Relaxed structures from a DFT study of MoF6 adsorbed on Si-terminated tetragonal MoSi2(112) precovered with 6.5 Cl per nm²

They can include metastable forms and reference structures, such as a clean host or a free molecule. Learned potentials proposed many of the starting structures, and made any amorphous part.

A slab (Cl8F6Mo25Si60, net moment 1 μB), relaxed in rev-vdW-DF2 with the first 48 atoms held:
99
Lattice="12.8556 0 0 -3.222 9.6417 0 0 0 27.5" pbc="T T F"
Si 3.178 3.18 6
Si 9.606 3.18 6
Si -0.039 6.394 6
Si 6.389 6.394 6
Si 3.172 9.608 6
Si 9.6 9.608 6
Si 5.609 2.397 6.673
Si 12.036 2.397 6.673
Si 2.392 5.611 6.673
Si 8.82 5.611 6.673
Si -0.825 8.825 6.673
Si 5.603 8.825 6.673
Mo 1.581 1.583 7.321
Mo 8.009 1.583 7.321
Mo 4.793 4.797 7.321
Mo 11.22 4.797 7.321
Mo 1.576 8.011 7.321
Mo 8.004 8.011 7.321
Si 3.982 0.769 7.968
Si 10.41 0.769 7.968
Si 0.765 3.983 7.968
Si 7.193 3.983 7.968
Si 3.977 7.197 7.968
Si 10.404 7.197 7.968
Si 3.196 3.199 8.641
Si 9.624 3.199 8.641
Si -0.02 6.413 8.641
Si 6.407 6.413 8.641
Si 3.191 9.627 8.641
Si 9.619 9.627 8.641
Mo 5.597 2.385 9.289
Mo 12.024 2.385 9.289
Mo 2.38 5.599 9.289
Mo 8.808 5.599 9.289
Mo -0.836 8.813 9.289
Mo 5.591 8.813 9.289
Si 1.57 1.571 9.937
Si 7.997 1.571 9.937
Si 4.781 4.785 9.937
Si 11.209 4.785 9.937
Si 1.564 7.999 9.937
Si 7.992 7.999 9.937
Si 4 0.787 10.609
Si 10.428 0.787 10.609
Si 0.784 4.001 10.609
Si 7.212 4.001 10.609
Si 3.995 7.215 10.609
Si 10.423 7.215 10.609
Mo 3.195 3.193 11.24
Mo 9.602 3.195 11.233
Mo -0.027 6.401 11.267
Mo 6.408 6.392 11.284
Mo 3.192 9.627 11.254
Mo 9.609 9.612 11.274
Si -0.826 8.827 11.844
Si 5.613 2.4 11.859
Si 2.405 5.601 11.863
Si 8.755 5.656 11.888
Si 5.619 8.819 11.879
Si 12.002 2.377 12.041
Si 8.023 1.613 12.576
Si -1.466 4.737 12.56
Si 1.602 1.619 12.663
Si 4.794 4.774 12.705
Si 1.593 8.002 12.733
Si 8.036 8.014 12.79
Mo 4.012 0.78 13.108
Mo 3.983 7.216 13.1
Mo 10.377 0.795 13.205
Mo 7.218 3.934 13.233
Mo 0.883 4.042 13.19
Mo -2.377 7.236 13.193
Si 3.239 3.118 13.8
Si 6.28 6.653 13.845
Si -3.075 9.563 13.788
Si 3.175 9.571 13.825
Si 0.06 6.373 13.859
Si 9.566 4.868 13.984
Si -0.516 8.71 14.388
Si 5.657 2.263 14.475
Si 9.197 2.626 14.515
Si 2.703 5.518 14.479
Si 5.512 8.953 14.551
Si 11.771 1.359 15.152
Cl 6.71 5.24 15.432
Cl -0.003 3.222 15.468
Cl 9.808 6.393 15.568
F -0.778 8.839 16.074
Cl 5.455 2.246 16.548
Cl 2.947 5.282 16.536
Cl 8.931 2.625 16.596
F 1.648 8.254 16.628
Cl 5.405 8.671 16.617
F -0.035 6.246 16.7
Cl 11.828 0.624 17.072
Mo 0.256 7.816 17.771
F -1.501 7.745 18.293
F 0.512 9.429 18.7
F 1.117 6.864 19.085

A slab (Cl8F6Mo25Si60, net moment 1.6 μB), relaxed in rev-vdW-DF2 with the first 48 atoms held:
99
Lattice="12.8556 0 0 -3.222 9.6417 0 0 0 27.5" pbc="T T F"
Si 3.178 3.18 6
Si 9.606 3.18 6
Si -0.039 6.394 6
Si 6.389 6.394 6
Si 3.172 9.608 6
Si 9.6 9.608 6
Si 5.609 2.397 6.673
Si 12.036 2.397 6.673
Si 2.392 5.611 6.673
Si 8.82 5.611 6.673
Si -0.825 8.825 6.673
Si 5.603 8.825 6.673
Mo 1.581 1.583 7.321
Mo 8.009 1.583 7.321
Mo 4.793 4.797 7.321
Mo 11.22 4.797 7.321
Mo 1.576 8.011 7.321
Mo 8.004 8.011 7.321
Si 3.982 0.769 7.968
Si 10.41 0.769 7.968
Si 0.765 3.983 7.968
Si 7.193 3.983 7.968
Si 3.977 7.197 7.968
Si 10.404 7.197 7.968
Si 3.196 3.199 8.641
Si 9.624 3.199 8.641
Si -0.02 6.413 8.641
Si 6.407 6.413 8.641
Si 3.191 9.627 8.641
Si 9.619 9.627 8.641
Mo 5.597 2.385 9.289
Mo 12.024 2.385 9.289
Mo 2.38 5.599 9.289
Mo 8.808 5.599 9.289
Mo -0.836 8.813 9.289
Mo 5.591 8.813 9.289
Si 1.57 1.571 9.937
Si 7.997 1.571 9.937
Si 4.781 4.785 9.937
Si 11.209 4.785 9.937
Si 1.564 7.999 9.937
Si 7.992 7.999 9.937
Si 4 0.787 10.609
Si 10.428 0.787 10.609
Si 0.784 4.001 10.609
Si 7.212 4.001 10.609
Si 3.995 7.215 10.609
Si 10.423 7.215 10.609
Mo 3.196 3.194 11.243
Mo 9.601 3.193 11.222
Mo 3.18 9.618 11.225
Mo -0.021 6.402 11.261
Mo 6.404 6.393 11.291
Mo 9.607 9.612 11.29
Si 5.614 2.371 11.876
Si 2.411 5.6 11.867
Si 8.752 5.665 11.887
Si -0.824 8.825 11.879
Si 5.581 8.822 11.875
Si 12.006 2.376 12.033
Si 8.004 1.619 12.525
Si -1.448 4.733 12.538
Si 1.605 1.604 12.669
Si 4.796 4.778 12.713
Si 1.633 8.056 12.673
Si 8.05 8.027 12.782
Mo 4.019 0.787 13.134
Mo 3.981 7.218 13.124
Mo 10.353 0.808 13.18
Mo 7.226 3.939 13.211
Mo 0.882 4.036 13.182
Mo -2.372 7.222 13.193
Si 3.225 3.121 13.799
Si 0.096 6.406 13.815
Si 6.279 6.723 13.837
Si -3.069 9.534 13.836
Si 9.602 4.831 13.947
Si 2.958 9.377 14.371
Si 5.689 2.275 14.462
Si 9.152 2.615 14.473
Si 2.635 5.552 14.489
Si -0.505 8.696 14.494
Si 5.398 9.087 14.457
Si 11.739 1.435 15.055
Cl 6.817 5.305 15.378
Cl -0.008 3.229 15.499
Cl 10.056 6.208 15.584
F 8.069 8.17 16.077
F 5.598 8.903 16.168
Cl 2.524 8.801 16.361
Cl 5.38 2.54 16.513
Cl 8.864 2.631 16.549
Cl -0.898 8.833 16.544
Cl 2.651 5.324 16.563
F 11.546 1.007 16.667
Mo 7.276 8.798 17.646
F 6.518 7.228 18.271
F 9.548 0.484 18.494
F 8.756 8.653 18.761

A slab (Cl8F6Mo25Si60, net moment 1.6 μB), relaxed in rev-vdW-DF2 with the first 48 atoms held:
99
Lattice="12.8556 0 0 -3.222 9.6417 0 0 0 27.5" pbc="T T F"
Si 3.178 3.18 6
Si 9.606 3.18 6
Si -0.039 6.394 6
Si 6.389 6.394 6
Si 3.172 9.608 6
Si 9.6 9.608 6
Si 5.609 2.397 6.673
Si 12.036 2.397 6.673
Si 2.392 5.611 6.673
Si 8.82 5.611 6.673
Si -0.825 8.825 6.673
Si 5.603 8.825 6.673
Mo 1.581 1.583 7.321
Mo 8.009 1.583 7.321
Mo 4.793 4.797 7.321
Mo 11.22 4.797 7.321
Mo 1.576 8.011 7.321
Mo 8.004 8.011 7.321
Si 3.982 0.769 7.968
Si 10.41 0.769 7.968
Si 0.765 3.983 7.968
Si 7.193 3.983 7.968
Si 3.977 7.197 7.968
Si 10.404 7.197 7.968
Si 3.196 3.199 8.641
Si 9.624 3.199 8.641
Si -0.02 6.413 8.641
Si 6.407 6.413 8.641
Si 3.191 9.627 8.641
Si 9.619 9.627 8.641
Mo 5.597 2.385 9.289
Mo 12.024 2.385 9.289
Mo 2.38 5.599 9.289
Mo 8.808 5.599 9.289
Mo -0.836 8.813 9.289
Mo 5.591 8.813 9.289
Si 1.57 1.571 9.937
Si 7.997 1.571 9.937
Si 4.781 4.785 9.937
Si 11.209 4.785 9.937
Si 1.564 7.999 9.937
Si 7.992 7.999 9.937
Si 4 0.787 10.609
Si 10.428 0.787 10.609
Si 0.784 4.001 10.609
Si 7.212 4.001 10.609
Si 3.995 7.215 10.609
Si 10.423 7.215 10.609
Mo 3.198 3.193 11.244
Mo 9.601 3.192 11.226
Mo 3.182 9.618 11.226
Mo -0.025 6.406 11.259
Mo 6.404 6.39 11.284
Mo 9.609 9.612 11.279
Si 5.613 2.369 11.884
Si 2.414 5.603 11.868
Si 8.751 5.659 11.889
Si -0.822 8.827 11.863
Si 5.58 8.826 11.895
Si 12.006 2.376 12.033
Si 8.019 1.611 12.53
Si -1.462 4.742 12.535
Si 1.604 1.622 12.666
Si 4.796 4.77 12.709
Si 1.638 8.057 12.667
Si 8.037 8.019 12.786
Mo 4.01 0.787 13.139
Mo 3.985 7.216 13.117
Mo 10.373 0.799 13.198
Mo 7.228 3.927 13.225
Mo 0.875 4.049 13.171
Mo -2.379 7.224 13.183
Si 3.22 3.11 13.814
Si 0.098 6.403 13.808
Si 6.278 6.689 13.832
Si -3.062 9.549 13.787
Si 9.588 4.825 13.957
Si -0.504 8.675 14.444
Si 2.97 9.342 14.386
Si 5.745 2.208 14.466
Si 9.165 2.591 14.504
Si 2.685 5.516 14.489
Si 5.467 9.015 14.542
Si 11.805 1.445 15.057
Cl -0.137 3.369 15.435
Cl 6.773 5.283 15.39
Cl 9.895 6.307 15.559
F -0.873 8.649 16.113
Cl 2.336 8.774 16.331
Cl 5.438 2.506 16.515
F 11.994 0.925 16.62
F 1.889 1.56 16.604
Cl 8.989 2.571 16.597
Cl 2.684 5.307 16.564
Cl 5.788 8.641 16.583
Mo 1.292 0.209 17.731
F 9.821 8.37 17.724
F -0.45 9.369 18.723
F 0.536 1.228 19.087

A slab (Cl8F6Mo25Si60, net moment 1.6 μB), relaxed in rev-vdW-DF2 with the first 48 atoms held:
99
Lattice="12.8556 0 0 -3.222 9.6417 0 0 0 27.5" pbc="T T F"
Si 3.178 3.18 6
Si 9.606 3.18 6
Si -0.039 6.394 6
Si 6.389 6.394 6
Si 3.172 9.608 6
Si 9.6 9.608 6
Si 5.609 2.397 6.673
Si 12.036 2.397 6.673
Si 2.392 5.611 6.673
Si 8.82 5.611 6.673
Si -0.825 8.825 6.673
Si 5.603 8.825 6.673
Mo 1.581 1.583 7.321
Mo 8.009 1.583 7.321
Mo 4.793 4.797 7.321
Mo 11.22 4.797 7.321
Mo 1.576 8.011 7.321
Mo 8.004 8.011 7.321
Si 3.982 0.769 7.968
Si 10.41 0.769 7.968
Si 0.765 3.983 7.968
Si 7.193 3.983 7.968
Si 3.977 7.197 7.968
Si 10.404 7.197 7.968
Si 3.196 3.199 8.641
Si 9.624 3.199 8.641
Si -0.02 6.413 8.641
Si 6.407 6.413 8.641
Si 3.191 9.627 8.641
Si 9.619 9.627 8.641
Mo 5.597 2.385 9.289
Mo 12.024 2.385 9.289
Mo 2.38 5.599 9.289
Mo 8.808 5.599 9.289
Mo -0.836 8.813 9.289
Mo 5.591 8.813 9.289
Si 1.57 1.571 9.937
Si 7.997 1.571 9.937
Si 4.781 4.785 9.937
Si 11.209 4.785 9.937
Si 1.564 7.999 9.937
Si 7.992 7.999 9.937
Si 4 0.787 10.609
Si 10.428 0.787 10.609
Si 0.784 4.001 10.609
Si 7.212 4.001 10.609
Si 3.995 7.215 10.609
Si 10.423 7.215 10.609
Mo 3.193 3.195 11.234
Mo 9.603 3.198 11.241
Mo -0.036 6.395 11.245
Mo 3.203 9.632 11.243
Mo 6.41 6.39 11.278
Mo 9.606 9.614 11.266
Si 5.611 2.4 11.835
Si -0.808 8.8 11.836
Si 2.375 5.624 11.862
Si 8.764 5.657 11.888
Si 5.618 8.813 11.877
Si 11.998 2.392 12.047
Si 8.029 1.612 12.557
Si -1.451 4.773 12.597
Si 1.601 1.62 12.657
Si 4.783 4.774 12.689
Si 8.03 8.01 12.769
Si 1.525 7.926 12.909
Mo 4.014 0.778 13.086
Mo 3.985 7.214 13.093
Mo 10.375 0.789 13.208
Mo 7.207 3.928 13.235
Mo 0.892 4.046 13.194
Mo -2.376 7.251 13.21
Si 3.243 3.107 13.794
Si 6.278 6.612 13.844
Si -3.097 9.581 13.769
Si 3.183 9.556 13.792
Si 9.542 4.859 13.993
Si 0.007 6.317 14.179
Si 5.66 2.228 14.396
Si -0.581 8.793 14.375
Si 9.164 2.609 14.526
Si 2.735 5.489 14.463
Si 5.544 8.91 14.544
Si 11.758 1.355 15.154
Cl 6.631 5.183 15.449
Cl 0.029 3.174 15.45
Cl 9.603 6.48 15.508
F -0.665 9.146 16.025
F 5.446 2.152 16.071
Cl -0.121 6.23 16.318
Cl 3.103 5.37 16.511
Cl 8.752 2.538 16.583
Cl 5.447 8.615 16.607
F 1.982 9.146 16.642
F 2.826 2.065 16.775
Cl 11.787 0.651 17.084
Mo 4.024 0.763 17.341
F 5.033 1.629 18.631
F -0.161 9.454 18.605

A slab (Cl8F6Mo25Si60, net moment 1 μB), relaxed in rev-vdW-DF2 with the first 48 atoms held:
99
Lattice="12.8556 0 0 -3.222 9.6417 0 0 0 27.5" pbc="T T F"
Si 3.178 3.18 6
Si 9.606 3.18 6
Si -0.039 6.394 6
Si 6.389 6.394 6
Si 3.172 9.608 6
Si 9.6 9.608 6
Si 5.609 2.397 6.673
Si 12.036 2.397 6.673
Si 2.392 5.611 6.673
Si 8.82 5.611 6.673
Si -0.825 8.825 6.673
Si 5.603 8.825 6.673
Mo 1.581 1.583 7.321
Mo 8.009 1.583 7.321
Mo 4.793 4.797 7.321
Mo 11.22 4.797 7.321
Mo 1.576 8.011 7.321
Mo 8.004 8.011 7.321
Si 3.982 0.769 7.968
Si 10.41 0.769 7.968
Si 0.765 3.983 7.968
Si 7.193 3.983 7.968
Si 3.977 7.197 7.968
Si 10.404 7.197 7.968
Si 3.196 3.199 8.641
Si 9.624 3.199 8.641
Si -0.02 6.413 8.641
Si 6.407 6.413 8.641
Si 3.191 9.627 8.641
Si 9.619 9.627 8.641
Mo 5.597 2.385 9.289
Mo 12.024 2.385 9.289
Mo 2.38 5.599 9.289
Mo 8.808 5.599 9.289
Mo -0.836 8.813 9.289
Mo 5.591 8.813 9.289
Si 1.57 1.571 9.937
Si 7.997 1.571 9.937
Si 4.781 4.785 9.937
Si 11.209 4.785 9.937
Si 1.564 7.999 9.937
Si 7.992 7.999 9.937
Si 4 0.787 10.609
Si 10.428 0.787 10.609
Si 0.784 4.001 10.609
Si 7.212 4.001 10.609
Si 3.995 7.215 10.609
Si 10.423 7.215 10.609
Mo 3.196 3.196 11.246
Mo 9.6 3.196 11.232
Mo -0.026 6.402 11.267
Mo 6.406 6.391 11.28
Mo 3.195 9.624 11.257
Mo 9.609 9.611 11.272
Si 2.405 5.606 11.844
Si 5.614 2.396 11.86
Si 8.755 5.66 11.888
Si -0.826 8.825 11.867
Si 5.62 8.819 11.877
Si 12.002 2.374 12.034
Si 8.022 1.613 12.577
Si -1.469 4.735 12.556
Si 1.603 1.614 12.672
Si 4.803 4.773 12.694
Si 1.592 8.013 12.737
Si 8.035 8.014 12.8
Mo 4.014 0.777 13.106
Mo 3.984 7.213 13.108
Mo 10.375 0.797 13.199
Mo 7.217 3.938 13.234
Mo 0.877 4.042 13.183
Mo -2.378 7.234 13.195
Si 3.241 3.115 13.808
Si 0.057 6.389 13.837
Si 6.285 6.649 13.842
Si -3.07 9.56 13.791
Si 3.176 9.574 13.836
Si 9.568 4.866 13.984
Si 2.652 5.526 14.397
Si 5.652 2.269 14.476
Si 9.194 2.625 14.513
Si -0.511 8.725 14.474
Si 5.524 8.956 14.543
Si 11.763 1.353 15.148
Cl 6.716 5.246 15.437
Cl -0.015 3.226 15.457
Cl 9.852 6.373 15.58
F 2.689 5.319 16.1
Cl -0.836 8.985 16.515
Cl 5.437 2.274 16.551
Cl 8.911 2.624 16.59
F 2.186 8.003 16.625
Cl 5.48 8.682 16.607
F 0.39 6.097 16.907
Cl 11.799 0.66 17.079
Mo 1.947 6.534 17.817
F 3.747 6.484 18.148
F 1.694 4.999 18.874
F 1.298 7.619 19.149

A slab (Cl8F6Mo25Si60), relaxed in rev-vdW-DF2 with the first 48 atoms held:
99
Lattice="12.8556 0 0 -3.222 9.6417 0 0 0 27.5" pbc="T T F"
Si 3.178 3.18 6
Si 9.606 3.18 6
Si -0.039 6.394 6
Si 6.389 6.394 6
Si 3.172 9.608 6
Si 9.6 9.608 6
Si 5.609 2.397 6.673
Si 12.036 2.397 6.673
Si 2.392 5.611 6.673
Si 8.82 5.611 6.673
Si -0.825 8.825 6.673
Si 5.603 8.825 6.673
Mo 1.581 1.583 7.321
Mo 8.009 1.583 7.321
Mo 4.793 4.797 7.321
Mo 11.22 4.797 7.321
Mo 1.576 8.011 7.321
Mo 8.004 8.011 7.321
Si 3.982 0.769 7.968
Si 10.41 0.769 7.968
Si 0.765 3.983 7.968
Si 7.193 3.983 7.968
Si 3.977 7.197 7.968
Si 10.404 7.197 7.968
Si 3.196 3.199 8.641
Si 9.624 3.199 8.641
Si -0.02 6.413 8.641
Si 6.407 6.413 8.641
Si 3.191 9.627 8.641
Si 9.619 9.627 8.641
Mo 5.597 2.385 9.289
Mo 12.024 2.385 9.289
Mo 2.38 5.599 9.289
Mo 8.808 5.599 9.289
Mo -0.836 8.813 9.289
Mo 5.591 8.813 9.289
Si 1.57 1.571 9.937
Si 7.997 1.571 9.937
Si 4.781 4.785 9.937
Si 11.209 4.785 9.937
Si 1.564 7.999 9.937
Si 7.992 7.999 9.937
Si 4 0.787 10.609
Si 10.428 0.787 10.609
Si 0.784 4.001 10.609
Si 7.212 4.001 10.609
Si 3.995 7.215 10.609
Si 10.423 7.215 10.609
Mo 3.191 3.199 11.243
Mo 9.608 3.188 11.222
Mo 6.407 6.406 11.245
Mo -0.03 6.409 11.262
Mo 3.192 9.622 11.258
Mo 9.611 9.609 11.268
Si 5.619 2.392 11.865
Si 2.409 5.61 11.864
Si 8.765 5.657 11.869
Si -0.825 8.834 11.868
Si 5.616 8.81 11.881
Si 12.001 2.385 12.04
Si 8.024 1.591 12.604
Si -1.525 4.742 12.598
Si 1.603 1.619 12.677
Si 4.798 4.786 12.746
Si 1.61 8.015 12.765
Si 8.004 7.99 12.783
Mo 4.017 0.796 13.119
Mo 7.21 3.982 13.145
Mo 4.014 7.212 13.117
Mo 10.396 0.778 13.191
Mo 0.862 4.053 13.176
Mo -2.388 7.231 13.2
Si 3.196 3.149 13.809
Si 0.034 6.388 13.814
Si -3.076 9.564 13.782
Si 6.4 6.307 13.868
Si 3.187 9.599 13.857
Si 9.447 4.91 14.033
Si 5.567 2.502 14.479
Si 9.175 2.618 14.486
Si 2.582 5.619 14.478
Si -0.503 8.717 14.472
Si 5.741 8.696 14.496
Si 11.759 1.374 15.144
Cl -0.028 3.251 15.453
Cl 9.766 6.413 15.599
Cl 8.824 2.527 16.544
Cl 5.365 2.579 16.545
Cl -0.729 8.803 16.533
Cl 2.535 5.517 16.554
Cl 5.704 8.484 16.563
Cl 11.826 0.688 17.075
F 2.505 8.876 17.072
F 4.397 0.555 18.915
F 7.026 0.585 18.888
F 1.209 7.58 18.944
Mo 2.504 8.906 18.941
F 3.82 7.603 18.968
F 2.507 8.95 20.787

A slab (Cl8Mo24Si60), relaxed in rev-vdW-DF2 with the first 48 atoms held:
92
Lattice="12.8556 0 0 -3.222 9.6417 0 0 0 27.5" pbc="T T F"
Si 3.178 3.18 6
Si 9.606 3.18 6
Si -0.039 6.394 6
Si 6.389 6.394 6
Si 3.172 9.608 6
Si 9.6 9.608 6
Si 5.609 2.397 6.673
Si 12.036 2.397 6.673
Si 2.392 5.611 6.673
Si 8.82 5.611 6.673
Si -0.825 8.825 6.673
Si 5.603 8.825 6.673
Mo 1.581 1.583 7.321
Mo 8.009 1.583 7.321
Mo 4.793 4.797 7.321
Mo 11.22 4.797 7.321
Mo 1.576 8.011 7.321
Mo 8.004 8.011 7.321
Si 3.982 0.769 7.968
Si 10.41 0.769 7.968
Si 0.765 3.983 7.968
Si 7.193 3.983 7.968
Si 3.977 7.197 7.968
Si 10.404 7.197 7.968
Si 3.196 3.199 8.641
Si 9.624 3.199 8.641
Si -0.02 6.413 8.641
Si 6.407 6.413 8.641
Si 3.191 9.627 8.641
Si 9.619 9.627 8.641
Mo 5.597 2.385 9.289
Mo 12.024 2.385 9.289
Mo 2.38 5.599 9.289
Mo 8.808 5.599 9.289
Mo -0.836 8.813 9.289
Mo 5.591 8.813 9.289
Si 1.57 1.571 9.937
Si 7.997 1.571 9.937
Si 4.781 4.785 9.937
Si 11.209 4.785 9.937
Si 1.564 7.999 9.937
Si 7.992 7.999 9.937
Si 4 0.787 10.609
Si 10.428 0.787 10.609
Si 0.784 4.001 10.609
Si 7.212 4.001 10.609
Si 3.995 7.215 10.609
Si 10.423 7.215 10.609
Mo 9.6 3.194 11.236
Mo 3.197 3.188 11.253
Mo -0.027 6.4 11.262
Mo 6.407 6.393 11.282
Mo 3.18 9.629 11.26
Mo 9.612 9.61 11.279
Si 5.613 2.403 11.852
Si 2.408 5.602 11.859
Si 8.755 5.66 11.883
Si -0.84 8.834 11.852
Si 5.626 8.818 11.874
Si 12.005 2.369 12.039
Si -1.474 4.726 12.543
Si 8.022 1.612 12.581
Si 1.605 1.622 12.668
Si 4.802 4.78 12.711
Si 1.607 7.997 12.695
Si 8.037 8.013 12.809
Mo 3.983 7.221 13.102
Mo 4.019 0.799 13.15
Mo 10.374 0.798 13.204
Mo 7.223 3.94 13.232
Mo 0.878 4.038 13.18
Mo -2.373 7.232 13.189
Si 3.251 3.157 13.816
Si 0.061 6.338 13.828
Si 6.286 6.651 13.846
Si -3.065 9.56 13.803
Si 3.193 9.574 13.827
Si 9.571 4.877 13.984
Si -0.427 8.639 14.302
Si 5.706 2.264 14.468
Si 9.208 2.637 14.508
Si 2.661 5.55 14.468
Si 5.531 8.951 14.545
Si 11.761 1.347 15.149
Cl 6.722 5.247 15.442
Cl -0.007 3.218 15.464
Cl 9.894 6.355 15.619
Cl 5.463 2.26 16.546
Cl 8.936 2.634 16.594
Cl 2.613 5.523 16.561
Cl 5.407 8.676 16.617
Cl 11.809 0.639 17.085
